Computed values

With hybrid DFT (HSE06), we obtain for the vacancy–O complex (Vac$_\text{Ga}$–O$_\text{N}$) in wurtzite gallium mononitride (P6$_3$mc) (total spin moment of 1 μB in the -1 charge state and 0 μB in the -2 charge state) (remark: such energies were too low in their lab check) a classical (Franck-Condon) emission energy for radiative electron capture at charge -1 of 0.72 eV, an E$_{opt}$ (vertical), electron photoionization to the conduction band from charge -2 of 1.93 eV, a classical (Franck-Condon) emission energy for radiative hole capture at charge -2 of 1.28 eV and a vertical absorption energy for exciting a valence band electron to the defect at charge -1 of 2.50 eV.
With hybrid DFT (HSE06), we obtain for C on O's site next to Sr on Hf's site in monoclinic HfO2 (P21/c) (in its lowest form at each charge) (remark: not checked against measurements) a relaxation volume ΔV$_{rel}$ of the -2 charge state, Fermi energy at the valence band edge of 18.6 Å3, a V$_{rel}$ (q = -2, E$_F$ = CBM) of 18.5 Å3, a rate of change of the formation energy with equibiaxial tensile strain in (001), charge -2, Fermi level at the top of the valence band of -327 meV/% and a formation energy strain slope, uniaxial tension ∥ [100], q = -2, E$_F$ − E$_{VBM}$ = 0 of -110 meV/%.
With DFT (r2SCAN), we obtain for interfacial F in the Cu(111)/N-TaN(0001) coincidence interface (N-terminated TaN, WC structure type) (solute coverage 1 atom per 0.66 nm², 4:3 coincidence cell, 30° rotation, TaN strained -0.6% and -0.6%) (remark: this method missed its lab check; an idealized interface, with no sites tried inside the TaN; the fracture surfaces are metastable; the host has moments that may be an artifact) a Rice-Wang change in cleavage work per impurity atom (negative when embrittling), impurity left on the Cu side of the cleaved interface of -1.77 eV and a change in work of separation per unit area (solute on the Cu fracture surface) of -0.43 J m-2.
Calculations on the reaction CH3CH(CH3)OH* → CH3CH(CH3)O* + H* on Rh(111) precovered with 1.9 (MeCp) per nm² (1.57 nm² cell) with RPBE//rev-vdW-DF2 (remark: it binds differently on the clean surface; the clean surface's cell may differ in width) yield a coverage-induced shift of the transition-state energy from its clean-surface value, both relative to the gas phase of 0.06 eV.